DFT results

GGA-PBEsol predicts that a neutral V_O center in ScInO3 (R3c, rhombohedral) (simulation box of 40 atoms) has a mean outward NN displacement Δr around the defect of -0.053 angstrom and a maximum host-atom displacement of 0.479 angstrom.
PBE+D3(BJ) predicts that a neutral V_Se center (site 1 of 3) in TiSn2S3Se3 (P3m1, trigonal) (simulation box of 36 atoms) has a mean outward NN displacement Δr around the defect of -0.029 angstrom and a maximum host-atom displacement of 0.665 angstrom.
GGA-PBEsol predicts that a neutral Ta vacancy in TaB (Cmcm) (28-atom cell) has a mean outward NN displacement Δr around the defect of -0.004 angstrom and a maximum host-atom displacement of 0.074 angstrom.
GGA-PBEsol gives a neutral V_In center (site 1 of 2) in ScIn2GaN4 (P3m1, trigonal) (simulation box of 32 atoms) a mean outward NN displacement Δr around the defect of 0.151 angstrom and a maximum host-atom displacement of 0.231 angstrom.
GGA-PBE predicts that a neutral V_O center (next to 3 Mg and 3 Zn) in MgZnO2 (C2/m, monoclinic) (simulation box of 32 atoms) has a mean outward NN displacement Δr around the defect of -0.055 angstrom and a maximum host-atom displacement of 0.335 angstrom.
GGA-PBE gives a neutral V_Zn center (site 2 of 2) in MgZn2O3 (P3m1, trigonal) (+0.75% biaxial strain in the (0001) plane (cubic {111}), 24-atom supercell) a mean outward NN displacement Δr around the defect of 0.204 angstrom and a maximum host-atom displacement of 0.224 angstrom.
r²SCAN predicts that a neutral V_Ag center in CsCl-type ScAg (simulation box of 32 atoms) has a mean outward NN displacement Δr around the defect of -0.058 angstrom and a maximum host-atom displacement of 0.058 angstrom.
r²SCAN predicts that a neutral V_Nb center in Ta3NbC4 (P-6m2, hexagonal) (simulation box of 32 atoms) has a mean outward NN displacement Δr around the defect of 0.039 angstrom and a maximum host-atom displacement of 0.097 angstrom.
GGA-PBEsol predicts that a neutral V_Li center (6-fold site) in Li2CrO4 (Cmcm, orthorhombic) (simulation box of 28 atoms) has a mean outward NN displacement Δr around the defect of 0.093 angstrom and a maximum host-atom displacement of 0.103 angstrom.
GGA-PBEsol predicts that a neutral V_N center (site 2 of 6) in InGa2N3 (P3m1, trigonal) (simulation box of 36 atoms) has a mean outward NN displacement Δr around the defect of 0.000 angstrom and a maximum host-atom displacement of 0.128 angstrom.
PBE+D3(BJ) predicts that a neutral V_Zr center in ZrTe2 (P-3m1, trigonal) (simulation box of 27 atoms) has a mean outward NN displacement Δr around the defect of -0.117 angstrom and a maximum host-atom displacement of 1.038 angstrom.
PBE+D3(BJ) predicts that a neutral V_Se center (site 2 of 3) in Sb4SSe3I4 (Pm, monoclinic) (simulation box of 24 atoms) has a mean outward NN displacement Δr around the defect of -0.196 angstrom and a maximum host-atom displacement of 0.545 angstrom.
r²SCAN gives a neutral V_Mg center in MgInAlO4 (Imma, orthorhombic) (simulation box of 28 atoms) a mean outward NN displacement Δr around the defect of 0.159 angstrom and a maximum host-atom displacement of 0.234 angstrom.
r²SCAN predicts that a neutral Mg vacancy in Li2MgPb (P63/mmc) (24-atom cell) has a mean outward NN displacement Δr around the defect of -0.157 angstrom and a maximum host-atom displacement of 0.177 angstrom.
GGA-PBEsol predicts that a neutral Sn-on-Ge antisite in Si2GeSn (P3m1) (36-atom cell) has a mean outward NN displacement Δr around the defect of 0.135 angstrom and a maximum host-atom displacement of 0.141 angstrom.
GGA-PBE gives a neutral V_Al center (site 3 of 6) in GaAl3As4 (Pm, monoclinic) (simulation box of 32 atoms) a mean outward NN displacement Δr around the defect of -0.051 angstrom and a maximum host-atom displacement of 0.136 angstrom.